Calculations on FeCo2Rb5O6 [I-42d] with PBE+U yield a volume of 20.4 Å³ per atom.

Calculations on Ca3BaO4 [C2/m] (lattice parameters set to SrCa3O4 values) with HSE06@PBE yield a theoretical smallest direct gap of 4.598 eV.

With Stillinger-Weber (force field), we obtain for Hg4S3Se [P3m1] (lattice parameters set to Cd4S3Se values) a bulk modulus of 66 GPa.

With HSE06, we obtain for GaInNAs [Cm] a theoretical band gap of 0.00 eV.

Calculations on rutile SnO2 [P42/mnm] (+0.8% biaxial strain in the (001) plane) with MACE-MPA-0 (machine-learned potential) yield an energy relative to the unstrained cell of 1.298 meV/atom and a mean in-plane stress, positive in tension of 2.050 GPa.

With PBE, we obtain for YLa3O6 [P3m1] (-1% [1-100] uniaxial strain) a volume of 16.0 Å³ per atom.

Calculations on SnGeO4 [Cmmm] (biaxially strained by +3% in the (010) plane, cell otherwise fixed) with CHGNet 0.3.0 (machine-learned potential) yield an energy relative to the unstrained cell of 29.19 meV/atom and a mean in-plane stress, positive in tension of 12.51 GPa.

Calculations on NiSn [Pnma] (-2.25% uniaxial strain along [001]) with PBEsol (remark: without LO-TO splitting) yield a highest zone-center phonon frequency of 223 cm⁻¹.